DFT results

CsAuCdSe2 [C2/m], neutral Cd vacancy, 30-atom cell
functional: DD-RSH-CAM
calculated max. energy gap near EF: 2.306 eV
calculated E_gap (HOMO-LUMO): 0.022 eV
maximum site-projected spin moment: 0.276 μB

Ca6ZrSe8 [Fm-3m], neutral vacancy on the Ca sublattice, 30-atom cell
functional: r2SCAN+D3(BJ)
calculated max. energy gap near EF: 2.017 eV
calculated E_gap (HOMO-LUMO): 0.000 eV

Cd5ZnS2Te4 [P1]
functional: hybrid DFT (HSE06)
cell parameter a: 4.432 Å
unit-cell edge length b: 7.707 Å
c: 11.65 Å

In3AlN2P2 [P3m1]
functional: DFT (r2SCAN)
cell parameter a: 3.764 Å
c: 12.39 Å

ZnCd3SSe2Te [Amm2]
functional: DFT (PBEsol)
G_VRH: 16.91 GPa
aggregate Young's modulus Y (VRH): 45.74 GPa
highest Γ-point phonon frequency of the simulation cell: 246.6 1/cm
enthalpy of mixing ΔH_mix from the Amm2 end members Cd4SSe2Te and Zn4SSe2Te: 39.24 meV per atom
VRH Poisson's ratio: 0.352
polycrystalline longitudinal sound velocity: 3.660 km/s

TiAlV2C4 [C2/m]
functional: DFT (PBEsol)
calculated bandgap: 0.00 eV

Rb4NaAgLi2Te4 [I-42m]
functional: DFT (PBEsol)
static dielectric constant κ: 9.2

InSnBr3 [R3c], (11-20)-oriented surface, 4.0 Å film
functional: DFT (PBEsol)
conduction band minimum below the vacuum level: 2.88 eV